[DFT-r2SCAN] Al5As3Sb2 (R3m): cell volume per atom = 25.4 Å3/atom
[PET-OMAD-S (machine-learned potential)] Mg2Zn3S4Se (#160): cell volume per atom = 21.2 Å3/atom